Simulation summary

OH-terminated amorphous SiO2 (4.1 OH nm⁻²), PH3 adsorbed, 1.45 nm² surface unit cell, gas-phase pressure of 10 Pa | transition-state theory on rev-vdW-DF2//r2SCAN+rVV10 (remark: not checked against measurements; one patch of a glass that a learned potential made; the slab has a lower form) | log10 of the equilibrium site occupancy (fraction of sites) by the intact molecule at 250 °C, neglecting reactions: -6.7